* NaAgO2 [C2/c]: DFT (LDA) (remark: without LO-TO splitting) highest Γ-point phonon frequency 589 cm^-1
* LiHgSeI [R3m]: PET-OMat-S (machine-learned potential) (remark: without LO-TO splitting) highest Γ-point phonon frequency 315 cm^-1
* Sc3NiGa3Si2 [P-62m, No. 189]: PET-OMat-S (machine-learned potential) (remark: without LO-TO splitting) highest Γ-point phonon frequency 322 cm^-1
* D019 Fe3Sn [P63/mmc], +1.8% shear strain between [11-20] and [0001]: SevenNet-0 (machine-learned potential) (remark: without LO-TO splitting) highest Γ-point phonon frequency 208 cm^-1